hafnium lanthanum oxide glass (La/(Hf+La) = 0.1) / r²SCAN+rVV10 (remark: a learned potential made the glass) / density ρ 9.076 g cm⁻³ / elastic modulus 138.279 GPa / mean cationic coordination number ⟨CN⟩ 6.448 / mean bond length ⟨d⟩ 2.145 Å / formation energy -3.739 eV atom⁻¹
Ge–Si–Sb–Te glass (47 at.% Ge, 13 at.% Si, 9 at.% Sb and 31 at.% Te) / r²SCAN+rVV10 (remark: a learned potential made the glass) / density ρ 5.14 g cm⁻³
amorphous Ga28Sb12Se60 / r²SCAN+rVV10 (remark: a learned potential made the glass) / density ρ 4.874 g cm⁻³ / elastic modulus 29.892 GPa / average coordination number 3.027 / mean bond length ⟨d⟩ 2.496 Å / formation energy -0.479 eV atom⁻¹
As–Te glass (17 at.% As and 83 at.% Te) / r²SCAN+rVV10 (remark: a learned potential made the glass) / density ρ 5.57 g cm⁻³
silicon magnesium oxide glass (Mg/(Si+Mg) = 0.2) / r²SCAN+rVV10 (remark: a learned potential made the glass) / density ρ 2.40 g cm⁻³
glassy Fe–Y–B (60 at.% Fe, 8 at.% Y and 32 at.% B) / DFT-r2SCAN (remark: a learned potential made the glass) / density ρ 6.58 g cm⁻³
tin indium silicon oxide glass (In/(Sn+In+Si) = 0.17, Si/(Sn+In+Si) = 0.05) / r²SCAN+rVV10 (remark: a learned potential made the glass) / density ρ 6.40 g cm⁻³
SiS glass (atomic ratio Si:S = 50:50) / r²SCAN+rVV10 (remark: a learned potential made the glass) / density ρ 1.97 g cm⁻³
NbLaOx glass (Nb:La = 68:32) / r²SCAN+rVV10 (remark: a learned potential made the glass) / density ρ 5.04 g cm⁻³
Al-Hf-O-N glass (cation ratio Al:Hf = 56:44, N/(N+O) = 0.05) / r²SCAN+rVV10 (remark: a learned potential made the glass) / density ρ 6.485 g cm⁻³ / elastic modulus 156.450 GPa / mean cationic coordination number ⟨CN⟩ 5.348 / mean bond length ⟨d⟩ 1.968 Å / formation energy -3.336 eV atom⁻¹
Ge–As–Te–Se glass (36 at.% Ge, 20 at.% As, 19 at.% Te and 25 at.% Se) / r²SCAN+rVV10 (remark: a learned potential made the glass) / density ρ 4.890 g cm⁻³ / elastic modulus 26.938 GPa / average coordination number 2.913 / mean bond length ⟨d⟩ 2.511 Å / formation energy -0.022 eV atom⁻¹
amorphous Hf76Ti13La11 oxide / r²SCAN+rVV10 (remark: a learned potential made the glass) / density ρ 8.474 g cm⁻³ / elastic modulus 139.401 GPa / mean cationic coordination number ⟨CN⟩ 6.478 / mean bond length ⟨d⟩ 2.145 Å / formation energy -3.694 eV atom⁻¹
amorphous Si62Al38 oxynitride with 18% N / a learned potential / density ρ 2.600 g cm⁻³ / atomic density 77.667 atoms/nm³ / mean cationic coordination number 4.092
Sn–Ge–Se glass (15 at.% Sn, 21 at.% Ge and 64 at.% Se) / r²SCAN+rVV10 (remark: a learned potential made the glass) / density ρ 4.61 g cm⁻³
Al-Hf-Si-O-N glass (cation ratio Al:Hf:Si = 70:18:12, N/(N+O) = 0.5) / r²SCAN+rVV10 (remark: a learned potential made the glass) / density ρ 4.74 g cm⁻³
amorphous Si86Mg14 oxynitride with 17% N / a learned potential / density ρ 2.468 g cm⁻³ / atomic density 74.160 atoms/nm³ / mean cationic coordination number 4.062
TaZrTiGeOx glass (Ta:Zr:Ti:Ge = 53:26:16:5) / r²SCAN+rVV10 (remark: a learned potential made the glass) / density ρ 6.443 g cm⁻³ / elastic modulus 97.424 GPa / mean cationic coordination number ⟨CN⟩ 5.747 / mean bond length ⟨d⟩ 1.997 Å / formation energy -3.156 eV atom⁻¹
SiBaAlOx glass (Si:Ba:Al = 69:25:6) / r²SCAN+rVV10 (remark: a learned potential made the glass) / density ρ 3.19 g cm⁻³
YHfLaSiOx glass (Y:Hf:La:Si = 62:16:13:9) / r²SCAN+rVV10 (remark: a learned potential made the glass) / density ρ 5.789 g cm⁻³ / elastic modulus 103.975 GPa / mean cationic coordination number ⟨CN⟩ 6.152 / mean bond length ⟨d⟩ 2.254 Å / formation energy -3.740 eV atom⁻¹
amorphous Zr62Nb24Hf14 oxide / r²SCAN+rVV10 (remark: a learned potential made the glass) / density ρ 5.85 g cm⁻³
amorphous Zr44La22Al20Hf14 oxide / r²SCAN+rVV10 (remark: a learned potential made the glass) / density ρ 5.87 g cm⁻³
Sn–Sb–Se glass (8 at.% Sn, 27 at.% Sb and 65 at.% Se) / r²SCAN+rVV10 (remark: a learned potential made the glass) / density ρ 5.15 g cm⁻³
Ge–As–Se–S glass (18 at.% Ge, 29 at.% As, 35 at.% Se and 18 at.% S) / r²SCAN+rVV10 (remark: a learned potential made the glass) / density ρ 3.961 g cm⁻³ / elastic modulus 17.736 GPa / average coordination number 2.650 / mean bond length ⟨d⟩ 2.378 Å / formation energy -0.112 eV atom⁻¹
GaAlZnOx glass (Ga:Al:Zn = 39:31:30) / r²SCAN+rVV10 (remark: a learned potential made the glass) / density ρ 4.649 g cm⁻³ / elastic modulus 108.279 GPa / mean cationic coordination number ⟨CN⟩ 4.393 / mean bond length ⟨d⟩ 1.885 Å / formation energy -2.290 eV atom⁻¹
amorphous Hf41Zr39Al20 oxide / r²SCAN+rVV10 (remark: a learned potential made the glass) / density ρ 6.86 g cm⁻³
Hf-Al-Si-O-N glass (cation ratio Hf:Al:Si = 90:5:5, N/(N+O) = 0.5) / r²SCAN+rVV10 (remark: a learned potential made the glass) / density ρ 9.59 g cm⁻³
amorphous Hf30Al29Ti22Nb19 oxide / r²SCAN+rVV10 (remark: a learned potential made the glass) / density ρ 5.715 g cm⁻³ / elastic modulus 124.640 GPa / mean cationic coordination number ⟨CN⟩ 5.595 / mean bond length ⟨d⟩ 1.973 Å / formation energy -3.305 eV atom⁻¹
HfTaOx glass (Hf:Ta = 61:39) / r²SCAN+rVV10 (remark: a learned potential made the glass) / density ρ 8.853 g cm⁻³ / elastic modulus 128.943 GPa / mean cationic coordination number ⟨CN⟩ 6.247 / mean bond length ⟨d⟩ 2.065 Å / formation energy -3.437 eV atom⁻¹
Ge–Si–Se glass (40 at.% Ge, 7 at.% Si and 53 at.% Se) / a learned potential / density ρ 4.387 g cm⁻³ / atomic density 36.254 atoms/nm³ / average coordination number 2.954
Ag–Te glass (11 at.% Ag and 89 at.% Te) / r²SCAN+rVV10 (remark: a learned potential made the glass) / density ρ 6.22 g cm⁻³
Ge–As–Te–Se glass (43 at.% Ge, 9 at.% As, 25 at.% Te and 23 at.% Se) / r²SCAN+rVV10 (remark: a learned potential made the glass) / density ρ 5.082 g cm⁻³ / elastic modulus 28.120 GPa / average coordination number 2.943 / mean bond length ⟨d⟩ 2.556 Å / formation energy -0.018 eV atom⁻¹
HfZrLaTiOx glass (Hf:Zr:La:Ti = 31:29:21:19) / r²SCAN+rVV10 (remark: a learned potential made the glass) / density ρ 6.64 g cm⁻³